Simulation summary

[LDA on r²SCAN+rVV10 geometries] isolated slab with 8 metal-atom layers built from bulk P42/nmc ZrO2 in the (112) orientation, indexed on a 3.6 × 3.6 × 5.2 Å cell, with 3 × (O added as a peroxide) on each face per 37 Å² cell (remark: not checked against measurements): surface energy per unit area (mean of both faces, relative to the crystal and free O2 at 0 K) = 1.7 J m⁻², formation energy relative to monoclinic P21/c bulk and gas-phase O2 at 0 K = 549.3 meV per cation, parent bulk phase energy with the monoclinic (P21/c) bulk set to zero = 54.7 meV per cation, energy to add oxygen from O2 to the adsorbate-free film as peroxide, per added atom (negative if downhill) = -0.064 eV, vacuum-level difference ΔE_vac between the two sides (absolute value) = 0.00 eV
[r²SCAN+rVV10] substrate-free HfO2 film 7 cation layers thick, cut parallel to the (001) plane of the monoclinic P21/c crystal, bare (remark: not checked against measurements): surface energy per unit area (mean of both faces) = 2.0 J m⁻², E − E(bulk monoclinic P21/c) = 479.1 meV per cation, vacuum-level difference ΔE_vac between the two sides (absolute value) = 0.02 eV
[r²SCAN+rVV10] substrate-free Hf0.5Zr0.5O2 film 7 cation layers thick, cut parallel to the (-101) plane of the monoclinic P21/c crystal, Hf and Zr in alternate planes, bare (remark: not checked against measurements): surface energy per unit area (mean of both faces) = 1.7 J m⁻², E − E(bulk monoclinic P21/c) = 540.3 meV per cation, vacuum-level difference ΔE_vac between the two sides (absolute value) = 0.02 eV